When Co5Fe4 in I4/mmm is calculated with DFT-LDA, the N(E) within ~0.2 eV of EF is 1.059 states/eV per atom, the spin polarization near the Fermi level is -72.33 % and the largest atomic spin magnetic moment is 2.594 Bohr magnetons.